DFT results

Within r2SCAN-D4//ωB97X-D3(BJ), the gas-phase dissociative electron attachment e⁻ + GeMe3(NH2) → GeMe2(NH2)⁻ + CH3 (remark: not checked against measurements) is found to have a thermochemical reaction threshold ΔE(0 K) of 1.91 eV.
Within r²SCAN, a nickel substitutional on aluminum in alpha-Al2O3 (R-3c) (most stable geometry for each charge state) (remark: the supercell may bias an open shell's anisotropy; not checked against measurements) is found to have a slope of defect formation energy vs. (001) biaxial tensile strain, charge state -1, Fermi level at VBM of -200 meV/% and a dE_f/dε (uniaxial stress ∥ [100], tensile ε > 0, q = -1, EF = E_VBM) of -71 meV/%.
Within ωB97X-D3(BJ), gaseous GeF3 (name: trifluorogermyl radical) is found to have a charge on the Ge atom from Hirshfeld population analysis (HPA) of 0.64 e, a Hirshfeld charge q(F) per atom of -0.21 e, a Hirshfeld spin population on the Ge atom of 0.69 and a Hirshfeld spin population on each F atom of 0.10.
Within rev-vdW-DF2, MoCl3(ads) → MoCl2(ads) + Cl(ads) on tetragonal MoSi2(110) (Mo/Si termination) (remark: this method missed its lab check; no saddle, and the path may rise further) is found to have a barrier along the proposed path, relative to the adsorbed reactant of 0.07 eV.
Within r2SCAN+rVV10, the reaction Si2H6(g) + Cl* → SiH3* + SiH3Cl(g) (exchange with a surface group; the two bonds swap partners) at a surface Si atom that is rebonded to a step on chlorine-passivated silicon (001) 2×1 surface having SB steps with rebonded edge atoms (4.73 nm² surface cell) (remark: not checked against measurements) is found to have a precursor-state adsorption energy before reaction (negative = bound) of -0.31 eV.
Bis(ethylcyclopentadienyl)ruthenium adsorbed on a full inhibitor layer of trimethoxy(propyl)silane (bound by Si(nPr)(OMe)3 + H* → SiC5H13O2* + CH4O; 2.3 per nm²) on hydroxylated monoclinic ZrO2 (-111) surface with a bridging OH density of 4.5 nm⁻² (1.33 nm² supercell) was studied in transition-state theory on ωB97M-V//r2SCAN+rVV10 (remark: not checked against measurements; with estimated vibrations), where its Arrhenius desorption activation energy of the intact molecule at 250 °C equals 0.66 eV, its decadic logarithm of the molecular desorption rate constant in s⁻¹ at 150 °C equals 10.3, its decadic logarithm of the molecular desorption rate constant in s⁻¹ at 250 °C equals 11.9 and its decadic logarithm of the molecular desorption rate constant in s⁻¹ at 350 °C equals 12.9.
Within transition-state theory with Eckart tunneling on ωB97M-V//ωB97X-D3(BJ), the reaction of NbBr5 with N2H4 to form Nb(NH2NH)Br4 and HBr in the gas phase (remark: this method missed its lab check on rates; overstated, as the saddle lies below the reactants) is found to have a log10 of the fraction of collisions leading to reaction at 100 °C (high-pressure limit) of -1.5, a log10 of the fraction of collisions leading to reaction at 200 °C (high-pressure limit) of -2.5, a log10 of the fraction of collisions leading to reaction at 300 °C (high-pressure limit) of -3.2 and a log10 of the fraction of collisions leading to reaction at 400 °C (high-pressure limit) of -3.7.
Within optB88-vdW//rev-vdW-DF2, CH2CHCHCH2 adsorbed on Ru(10-15) (remark: the same calculation in rev-vdW-DF2 missed its lab check) is found to have an adsorption energy E_ads (negative = bound) of -3.05 eV and an E_form using CH4 gas and H2 gas as references of 1.65 eV.
SrCu2Si2 (I4/mmm) was studied in TASK (remark: not checked against measurements), where its G/A (ballistic) across (001) equals 0.654 ×10¹⁵ S/m², its G/A (ballistic) across (100) equals 0.572 ×10¹⁵ S/m², its G/A (ballistic) across (110) equals 0.553 ×10¹⁵ S/m², its G/A (ballistic) across (101) equals 0.588 ×10¹⁵ S/m², its G/A (ballistic) across (111) equals 0.564 ×10¹⁵ S/m² and its ballistic conductance per area, mean over all planes equals 0.599 ×10¹⁵ S/m².
The recoil ejection of N from the surface of bare β-Si3N4(10-10) (outermost N atom with 2 N-Si bonds to the surface, recoil along the outward surface normal, 1.32 nm² cell, 0 K) was studied in r2SCAN+rVV10 on r2SCAN geometries (remark: not checked against measurements), where its unrelaxed binding energy of N (cost of removal as a neutral atom, all atoms fixed) equals 8.01 eV.
Within ωB97M-V//ωB97X-D3(BJ), gaseous TaFCl3⁻ (singlet, anion of: trichlorofluorotantalum) (remark: spin-contaminated) is found to have a S–T gap E_triplet − E_singlet (without ZPVE) of 0.27 eV.
the reaction SiH3N(C(CH3)(NCH3))(CH3)* → SiH2N(C(CH3)(NCH3))(CH3)* + H* on Ni-terminated δ-Ni2Si(100) (axes b < a < c) was studied in RPBE//rev-vdW-DF2 (remark: not checked against measurements), where its ΔrE for separately adsorbed species equals 0.05 eV.
HfCl4 adsorbed on a full inhibitor layer of N,N-dimethylaniline (bound by PhNMe2 → C8H10N* + ½ H2; 2.0 per nm²), less one molecule per cell, on clean W(110) surface (1.48 nm² supercell) was studied in transition-state theory on optB88-vdW//r2SCAN+rVV10 (remark: not checked against measurements; with estimated vibrations), where its Arrhenius desorption activation energy of the intact molecule at 250 °C equals 3.17 eV, its decadic logarithm of the molecular desorption rate constant in s⁻¹ at 150 °C equals -19.5, its decadic logarithm of the molecular desorption rate constant in s⁻¹ at 250 °C equals -12.2 and its decadic logarithm of the molecular desorption rate constant in s⁻¹ at 350 °C equals -7.3.
Within rev-vdW-DF2//r2SCAN+rVV10, the reaction pyrrole → NC4H4* + H* (by N-H scission, with the H going to the surface's N) on bare (100) face of TiN (1.16 nm² supercell) (remark: not checked against measurements) is found to have a ΔEr for forming the adsorbed products from the non-interacting reactants of -0.33 eV.
An O atom (neighbours Ga at 1.87 Å (which has 4 O), Zn at 1.97 Å (4 O), Zn at 2.00 Å (4 O), In at 2.20 Å (6 O)) in amorphous InGaZnO4 (cooled at 3 K/ps) (defect-free, quenched sample 7) was studied in LAK ΔSCF on r2SCAN geometries (remark: not checked against measurements; a learned potential made the glass), where its O 1s chemical shift in binding energy, referenced to the average of all O sites in the defect-free film equals 0.31 eV.
The reaction [C2H5O]* + MoO2Cl2 → Cl* + [C2H5O]MoO2Cl at a full inhibitor layer of ethanol (bound by EtOH + OH* → C2H5O* + H2O; 4.7 per nm²), less one molecule per cell, on amorphous Ta2O5 surface with an OH density of 4.7 nm⁻² (1.27 nm² supercell) was studied in ωB97M-V//r2SCAN+rVV10 (remark: not checked against measurements; in the adsorbed product the ligand only bridges to the surface; one patch of a glass that a learned potential made; the slab has a lower form), where its ΔEr for forming the adsorbed products from the non-interacting reactants equals -0.87 eV.
An O atom (bonded to 3 In; 3.31 Å from the defect) at an O vacancy holding one H (charge +1; as H on metal; the missing O was bonded to 3 In and 1 Zn; nearest metals In at 2.0 Å, In at 2.4 Å, In at 2.5 Å, Zn at 2.9 Å and In at 3.4 Å) in amorphous In-Ga-Zn oxide (In:Ga:Zn = 5:1:3) was studied in HSE06 on r2SCAN geometries (remark: such values missed their lab check; a learned potential made the glass; the structure isn't a minimum in HSE06), where its ¹⁷O QCC (C_Q) equals 6.73 MHz.
Within r2SCAN+rVV10//rev-vdW-DF2, Ta((CH3)3CN)(N(CH3)2)2(NH3) adsorbed on N-terminated ε-TaN(10-11) (remark: the same calculation in rev-vdW-DF2 missed its lab check) is found to have a formation energy relative to Ta(s), CH4(g), NH3(g) and H2(g) of 1.67 eV.
an isolated pair of neutral Mg and Hf atoms (lowest electronic state found, the interaction energy over the bare nuclei's repulsion) was studied in scalar-relativistic r2SCAN (remark: not checked against measurements; lacks spin-orbit coupling, which matters here), where its screening function at an interatomic distance of 1.5 Å equals 0.00190, its screening function at an interatomic distance of 1.6 Å equals 0.00145, its screening function at an interatomic distance of 1.8 Å equals 0.000874, its screening function at an interatomic distance of 2 Å equals 0.000496, its screening function at an interatomic distance of 2.2 Å equals 0.000245 and its screening function at an interatomic distance of 2.4 Å equals 8.18e-05.
Within rev-vdW-DF2 on r2SCAN+rVV10 geometries, the reaction Si-O + HBr → Si-Br + H-O of one molecule with one Si-O bond in organosilica glass (SiCOH) with equimolar CH3 and Si (model composition Si22C22O33H66) (at a typical Si–O–Si linkage of 148°, breaking bond 1.63 Å, target Si bonded to 3 O and 1 C, leaving O to 2 Si) (remark: barely checked against measurements; the glass is a bond-switching model; probably about 0.2 eV too low, to judge by coupled cluster on molecules) is found to have an E(TS) − E(free molecule) − E(empty glass) of 1.14 eV and a reaction barrier measured from the molecule's most stable state beside the bond of 1.30 eV.
nitrogen vacancy (V_N) in the vicinity of the Si3N4/Si(001) interface (depth 1.6 Å in a-Si3N4 from interface 2, site with 3 Si bonds, Fermi level at the Si valence-band maximum, referenced to N2 molecules) was studied in HSE06 (remark: one site in one model; not checked against measurements), where its defect formation energy E_f for q = +1 equals 1.64 eV, its defect formation energy E_f for q = 0 equals 3.74 eV and its defect formation energy E_f for q = -1 equals 5.57 eV.
Within PBEsol, wz-Zn0.67Mg0.33O with a cation-site Ca concentration of 4.17% (relaxed lattice parameters and positions (zero stress), one Zn30Mg16Ca2O48 SQS, no configurational averaging) (remark: not checked against measurements) is found to have an electromechanical coupling coefficient k_t² of 13.4 %.
Within transition-state theory on r2SCAN+rVV10, bis(cyclopentadienyl)dimethylhafnium adsorbed on a full inhibitor layer of (dimethylamino)trimethylsilane (bound by SiMe3(NMe2) + H* → SiC3H9* + C2H7N; 2.5 per nm²), less one molecule per cell, on amorphous HfO2 with 6.7 OH per nm² (1.19 nm² cell, gas at 10 Pa) (remark: not checked against measurements; one patch of a glass that a learned potential made; with estimated vibrations) is found to have a log10 of the fractional coverage of physisorbed or chemisorbed intact molecules in equilibrium with the gas at 250 °C, not counting reactions of -4.7.
Within HSE06 on r2SCAN geometries, an O atom (bonded to 2 In and 1 Ga at 1.90 to 2.17 Å) in amorphous indium-gallium oxide (3:1 In:Ga) (pristine, quenched model 4) (remark: such values missed their lab check; a learned potential made the glass) is found to have a ¹⁷O QCC (C_Q) of 6.56 MHz.
Within PBEsol ΔSCF on HSE06 geometries, a Si atom (bonded to 3 C at 1.91 to 2.07 Å; 0.0 Å from the defect's centre; 0.6 Å into the 4H-SiC from the interface) at a Si dangling bond (backed by three C) (charge -1; 0.6 Å into the 4H-SiC from the interface) in a stack of SiO2/4H-SiC(11-20) stack (remark: atoms' shifts narrowly missed their lab check; one small model of the interface; the frozen core made Si's shifts 12% too large in test molecules) is found to have a Si 2p core-level shift relative to the mean binding energy inside defect-free 4H-SiC of -2.06 eV, an initial-state part of ΔEB(Si 2p) w.r.t. the mean EB of interior sites in 4H-SiC with the defect absent of -1.88 eV and a core-hole screening component of the silicon 2p XPS shift from the mean peak position inside the 4H-SiC without the defect of -0.18 eV.
an O vacancy near the interface of a HfO2 and SiO2 bilayer on Si(001), HfO2 outermost (2.7 Å into the amorphous HfO2 from interface 2, the first interface of SiO2 with HfO2, at a site bonded to 3 Hf, Fermi level at the VBM of Si, against O2 molecules) was studied in HISS (remark: one site in one model; not checked against measurements), where its defect formation energy E_f for q = +1 equals 6.06 eV and its defect formation energy E_f for q = 0 equals 7.01 eV.
Within r2SCAN-D4/SMD//B3LYP-D4, the aqueous oxidation of the Si-Ge bond of SiH(GeH3)(OH)-GeH3 (a cluster model of SiGe) by peracetic acid (3 further explicit waters, etchant at 1 mol/L, multistep oxidation) (remark: this method missed its lab check; ωB97M-V's barriers for Ge and SiGe are far above those from measured etch rates) is found to have a largest free energy barrier at 25 °C measured from the reactants or any preceding minimum of 58.1 kJ mol⁻¹ and a decadic logarithm of the Eyring–Polanyi rate per bond in s⁻¹ at 25 °C with etchant at 1 mol dm⁻³ of 2.6.
Within PBEsol on r2SCAN geometries, an interstitial Zn in organosilicate glass (SiCOH) with a methyl-to-Si ratio of 1 (charge: 0, configurational average over supercells) (remark: not checked against measurements; the glass is a bond-switching model; a lower path may be missing) is found to have a barrier to diffuse 10 Å from its lowest-energy site of 1.17 eV.
The reaction Zn (adatom) + Al (top layer) → Zn (top layer) + Al (adatom) (an adatom's exchange into the top layer) on AlN(10-10) clean surface (1.23 nm² surface cell) was studied in RPBE//r2SCAN+rVV10 (remark: not checked against measurements), where its energy barrier equals 2.25 eV and its energy barrier of the reverse step equals 0.61 eV.
Within r2SCAN+rVV10 with PBEsol's Born charges and ε∞, B1 MgO with 2 substitutional Be on the Mg sublattice per 16-formula-unit supercell (one quasi-random cell, (111) film at +2% biaxial strain, space group P1, pseudocubic axes a ≤ b ≤ c, single domain at 0 K and fixed strain) (remark: this method missed its lab check; r2SCAN+rVV10 misses the rise in permittivity seen in real (Be,Mg)O films) is found to have an average static permittivity ⟨εs⟩ of 10.3, a static relative permittivity along the film normal of 10.1, a static dielectric constant ε0 in the a direction of 9.97, a b-axis static dielectric constant of 10.0 and a zero-frequency relative permittivity for E ∥ c of 11.0.
Within r²SCAN, a Zn atom (bonded to 4 O; 2.53 Å from the defect) at interstitial H (charge -1; as H on metal; nearest metals Zn at 1.8 Å, In at 1.9 Å, Zn at 2.5 Å, In at 2.7 Å and Ga at 3.3 Å) in a-In–Ga–Zn–O with cation ratio In:Ga:Zn = 3:1:2 (remark: such values missed their lab check; a learned potential made the glass; usually not the lowest form at this charge; includes a lasting rearrangement of the glass) is found to have a ⁶⁷Zn quadrupole coupling constant (C_Q) of 21.3 MHz and an electric-field-gradient (EFG) asymmetry η of 0.64.
Mo in place of one Si atom 3.8 Å below the Co/Si-terminated CoSi2(110) surface was studied in BEEF-vdW on rescaled rev-vdW-DF2 geometries (remark: the same calculation in rev-vdW-DF2 missed its lab check on pure metals), where its formation energy of substitutional Mo on the Si site (referenced to the elemental solids) equals 0.78 eV.